DFT results

rev-vdW-DF2//r2SCAN+rVV10 gives the reaction Mo(PhEt)* + H2 → Mo(H2)* + PhEt (with further changes of bonds, with the co-reactant's H-H bond parted) on amorphous Si3N4 with 4.3 NH2 and 4.3 NH per nm², carrying the product of Mo(PhEt)2 → Mo(PhEt)* + PhEt (1.16 nm² cell) (remark: not checked against measurements; a lower path may exist; its edge-sharing tetrahedra may be unusually reactive; one patch of a glass that a learned potential made; other bonds change too; the precursor's own reaction is doubtful; the saddle covers only part of the step; the slab has a lower form) an activation barrier relative to the adsorbed state of 1.55 eV and a TS energy relative to separated reactants of 1.43 eV.